[rev-vdW-DF2] RhCl2 adsorbed on Rh(111) precovered with 15.9 Si per nm², 1.01 nm² cell (remark: a bond is so stretched that an adsorbate may be little more than its pieces): d_min(Rh–Si), adsorbate Rh to surface Si = 2.23 Å, shortest bond from adsorbate Rh to surface Rh = 3.07 Å, d_min(Cl–Si), adsorbate Cl to surface Si = 2.17 Å, d_Rh–Cl of the adsorbed species = 2.27 Å